Calculated properties

| formula | space group | case | method | remark | result |
|---|---|---|---|---|---|
| Ge | Fd$\bar{3}$m, #227 | sulfur on the germanium site at the undissociated screw dislocation, Burgers vector 1/2⟨110⟩, line along ⟨110⟩, core structure: glide set, reconstructed with a double period, one defect per 16.1 Å of line | HSE06 on r2SCAN geometries | the same calculation in r2SCAN missed its lab check in Si; the clean core has a lower form, which was corrected for; an electronic state is unsure | E$_{b}$ to the dislocation, attraction positive, E$_{F}$ − E$_{VBM}$ = 48% of E$_{g}$, q = 0 at the core and +1 in the bulk 1.60 eV; E$_{b}$ to the dislocation (q = 0, E$_{b}$ > 0 attractive) 1.67 eV |
| SiC | P6$_{3}$mc, #186 | fluorine interstitial at the 30-degree Si-core basal-plane Shockley partial, 4H polytype, Burgers vector 1/3⟨1-100⟩, line along ⟨11-20⟩, glide plane (0001), core structure: glide set, with its core atoms paired along the line, one defect per 12.3 Å of line | HSE06 on r2SCAN geometries | the same calculation in r2SCAN missed its lab check in Si | E$_{b}$ to the dislocation (E$_{b}$ > 0 attractive), E$_{F}$ at midgap, q$_{core}$ = +1, q$_{bulk}$ = -1 2.25 eV; E$_{b}$ to the dislocation (q = +1, E$_{b}$ > 0 attractive) 3.48 eV |
| Si | Fd$\bar{3}$m, #227 | Ti_i at the Frank partial (vacancy type), Burgers vector 1/3⟨111⟩, line along ⟨110⟩, fault plane (111), core structure: 5/7 ring, with every atom fourfold, one defect per 15.4 Å of line | dielectric-dependent r2SCAN hybrid on r2SCAN geometries | the same calculation in r2SCAN missed its lab check | E$_{b}$ to the dislocation (q = +1, E$_{b}$ > 0 attractive) 0.61 eV |
| GaN (gallium nitride) | P6$_{3}$mc, #186 | Be interstitial at the c-screw threading dislocation, [0001] Burgers vector, [0001] line, energetically preferred core among those found, defect–defect distance along the line 10.4 Å | dielectric-dependent r2SCAN hybrid on r2SCAN geometries | the same calculation in r2SCAN missed its lab check in Si | E$_{b}$ to the dislocation (E$_{b}$ > 0 attractive), E$_{F}$ at midgap, q$_{core}$ = 0, q$_{bulk}$ = +2 3.06 eV |
| AlAs | F-43m | As on Al's site at the As core of the 30° Shockley partial, Burgers vector 1/6⟨112⟩, line along ⟨110⟩, glide plane (111), core structure: glide set, with its core atoms paired along the line, one defect per 16.1 Å of line | HSE06 on r2SCAN geometries | the same calculation in r2SCAN missed its lab check in Si | E$_{b}$ to the dislocation (E$_{b}$ > 0 attractive), E$_{F}$ at midgap, q$_{core}$ = 0, q$_{bulk}$ = +1 0.74 eV; E$_{b}$ to the dislocation (q = +1, E$_{b}$ > 0 attractive) 0.09 eV; E$_{b}$ to the dislocation (q = 0, E$_{b}$ > 0 attractive) 0.82 eV |
| GaAs | F-43m | Mn on Ga's site at the Ga core of the perfect 60° dislocation, Burgers vector 1/2⟨110⟩, line along ⟨110⟩, glide plane (111), core structure: glide set, with a 5/7 ring and a single period, one defect per 16.0 Å of line | r²SCAN | this method missed its lab check in Si; includes the potential of a charged line, which depends on the cell | binding energy to the dislocation (positive = attractive) at a Fermi level 0.16 eV above the VBM 0.57 eV; binding energy to the dislocation (positive = attractive) at a Fermi level 0.72 eV above the VBM 0.57 eV |
| InP (indium phosphide) | F$\bar{4}$3m, #216 | gallium on the indium sublattice at the P-core 30° Shockley partial dislocation, Burgers vector 1/6⟨112⟩, line along ⟨110⟩, glide plane (111), core structure: glide set, with its core atoms paired along the line, one defect per 16.7 Å of line | HSE06 on r2SCAN geometries | the same calculation in r2SCAN missed its lab check in Si | E$_{b}$ to the dislocation (q = 0, E$_{b}$ > 0 attractive) 0.14 eV |
| AlN (aluminum nitride) | P6$_{3}$mc, #186 | C substituting for Al at a mixed (a+c) threading dislocation, b = (1/3)⟨11-23⟩, u = [0001], gliding on (1$\bar{1}$00), lowest-energy core of those found, linear defect density 1/(10.0 Å) | r²SCAN | this method missed its lab check in Si; may not be converged with the cell's size | E$_{b}$ to the dislocation (q = +1, E$_{b}$ > 0 attractive) 4.46 eV; E$_{b}$ to the dislocation (q = 0, E$_{b}$ > 0 attractive) 4.67 eV; E$_{b}$ to the dislocation (q = -1, E$_{b}$ > 0 attractive) 5.25 eV |